We ran HSE06+D3 on As$_{2}$OS$_{2}$ (space group P4/nmm) and found that its theoretical density is 4.80 g/cm^3 and its energy above the convex hull of competing phases is 241 meV per atom.
We ran r2SCAN+rVV10 on Pr3Mg2Zn9 (space group Immm) and found that its theoretical density is 6.45 g/cm^3, its energy above the convex hull of competing phases is 7 meV per atom and its electronic DOS g(E$_{F}$) is 0.53 per eV per atom.
When Nd2Ru3Pd (space group R-3m) is calculated with r²SCAN, the theoretical density is 10.33 g/cm^3, the energy above the convex hull of competing phases is 34 meV per atom and the electronic DOS g(E$_{F}$) is 0.49 per eV per atom.
When Ba$_{5}$Sb$_{4}$ (space group Cmce) is calculated with r2SCAN+rVV10, the theoretical density is 5.32 g/cm^3, the energy above the convex hull of competing phases is -38 meV per atom and the crystal binding energy relative to isolated atoms is 3.79 eV/atom. Measurements on Ba5Sb4 (Gd5Si4 type, Pnma) find a density of 5.37 g/cm³ (X-ray density, X-ray diffraction).
When LuMn$_{2}$O$_{5}$ (space group Pbam) is calculated with r²SCAN, the theoretical density is 7.17 g/cm^3, the energy above the convex hull of competing phases is -40 meV per atom and the crystal binding energy relative to isolated atoms is 5.83 eV/atom. Experimentally, it has a density of 7.05 g/cm³ (X-ray).
We ran r²SCAN on Ta$_{5}$Al$_{3}$C (space group P6$_{3}$/mcm) and found that its theoretical density is 11.95 g/cm^3, its energy above the convex hull of competing phases is 42 meV per atom, its crystal binding energy relative to isolated atoms is 6.87 eV/atom and its electronic DOS g(E$_{F}$) is 0.298 per eV per atom.
We ran r2SCAN+rVV10 on NaAgO (space group I4/mmm) and found that its theoretical density is 4.86 g/cm^3, its energy above the convex hull of competing phases is -16 meV per atom and its crystal binding energy relative to isolated atoms is 3.28 eV/atom.
We ran OFR2 on CoSn$_{2}$ (space group I4/mcm) and found that its theoretical density is 9.22 g/cm^3 and its electronic DOS g(E$_{F}$) is 0.49 per eV per atom.
We ran r²SCAN on Ba$_{3}$WN$_{3}$ (space group P6$_{3}$/m) and found that its theoretical density is 6.16 g/cm^3, its energy above the convex hull of competing phases is 34 meV per atom, its crystal binding energy relative to isolated atoms is 5.01 eV/atom and its electronic DOS g(E$_{F}$) is 0.14 per eV per atom.
We ran r²SCAN on Ba6Sr2Ni (space group Fm-3m) and found that its theoretical density is 3.41 g/cm^3, its energy above the convex hull of competing phases is 33 meV per atom, its crystal binding energy relative to isolated atoms is 2.26 eV/atom and its electronic DOS g(E$_{F}$) is 0.86 per eV per atom.
When Y$_{2}$MnO$_{4}$(AsO$_{4}$) (space group I$\bar{4}$m2) is calculated with r²SCAN, the theoretical density is 4.61 g/cm^3, the energy above the convex hull of competing phases is 33 meV per atom and the crystal binding energy relative to isolated atoms is 5.72 eV/atom.
We ran r²SCAN on BiGaSe$_{3}$ (space group P2$_{1}$/m) and found that its theoretical density is 5.67 g/cm^3, its energy above the convex hull of competing phases is 37 meV per atom and its crystal binding energy relative to isolated atoms is 3.07 eV/atom.